Calculated properties

compound	system	theory	remark	isotropic ⁶⁹Ga hyperfine coupling a [MHz]	axial ⁶⁹Ga hyperfine coupling b (A∥ = a + 2b) [MHz]
gallium nitride (GaN)	Sb dopant on a Ga site, charge +1, spin 1/2, about C3v symmetry, nucleus: Ga with 4 N at 1.95 Å, 3.05 Å from the atom with the most spin	DD-PBE0 on HSE06 geometries	the isotropic part lacks core polarization	-6.82	0.38